Task: estimate the MS1 result for Sr2Ga2TaNbO10 (P-1).
Answer: optical absorption threshold at 10 per micron 4.419 eV, reflectance R at λ = 589 nm 12.63 %, index of refraction n for 589 nm light 2.102, imaginary refractive index (589 nm) 0.000, index of refraction n for 193 nm light 1.738 and imaginary refractive index (193 nm) 1.048